La2SbI2 (R-3m) (orbitals: I La Sb) was studied in r2SCAN+rVV10, where its monolayer Sb(p) PDOS fraction at E<sub>F</sub> equals 3 %.